Formula	Symmetry	System	Theory	Remark	Energy of substitution [eV]
La3Y5S8	R-3m	P_S center (next to 2 La and 4 Y), substitution level 1/16	r²SCAN	-	0.62
Ag2ZnSnS3Te	P1	P substituting for S (site 2 of 2), 1 in 15	r²SCAN	-	1.50
dizinc stannate (Zn2SnO4)	Cmmm	P_O center (3-fold site), substitution level 1/16	MACE-MPA-0 (machine-learned potential)	-	4.32
Sc4Ir2PdZn	R-3m	Ga_Zn center, substitution level 1/4	BEEF-vdW	doubtful: it includes the strain energy of another functional's geometry	-0.20